Computed values

[optB88-vdW] Zn₅Ni₂La, (010) surface slab, with a thickness of about 7 Å, orientation given in the ordered crystal's own axes: work function Φ = 4.02 eV